Simulation summary

Q: What does HSE give for the (010) surface plane of AgCdGaTe₃ (Cm, No. 8) (4.4 Å thick layer)?
A: The calculated band gap Eg is 2.6 eV.